1. Br3H8I5Sr8 [P4mm]: HSE06 computed bandgap 4.2 eV
2. tungsten difluoride dioxide [Cmcm]: r2SCAN+rVV10 E_f -2.6 eV atom⁻¹
3. AsCaNa [Pnma]: r2SCAN+rVV10 static relative permittivity 16
4. O6Pb3Zr [R3]: r2SCAN E_f -1.9 eV atom⁻¹
5. Cu4PdSc [F-43m]: r2SCAN E_f -0.3 eV atom⁻¹
6. O3PoRa [R3c]: r2SCAN ε∞ (r2SCAN) 5.02
7. NNaSn [P6_3mc]: an optimally tuned hybrid (PBE-based, with a spin-orbit correction) offset of the lowest direct gap above the band gap, calculated with the optimally tuned hybrid 0.29 eV
8. TlNi2S3 [R-3m]: r2SCAN high-frequency dielectric constant ε∞ 16.84
9. CClOF3 [Cm]: r2SCAN Vzz(Cl) 66.31 10²¹ V/m², Cl quadrupolar asymmetry parameter ηQ 0.02, ³⁵Cl NQR frequency 65.50 MHz, ³⁵Cl quadrupolar coupling constant CQ 130.99 MHz
10. Br6SbY [P-31m]: HSE06+D3 volume per atom 34 Å³ per atom
11. CaPbPoTe [P4/mmm]: r2SCAN+rVV10 static relative permittivity 105
12. B2ClK3O10Si3 [P1], gap: HSE06, wavelength: 589, thickness: 500: r2SCAN with independent particles and HSE06's gap, where absorption reaches 1 per μm threshold energy hν for an absorption coefficient of 1 per micron 6.78 eV